Crystal	Symmetry	Method	Calculated band gap [eV]
rhombohedral C3Si2	R3m	PBE	0.52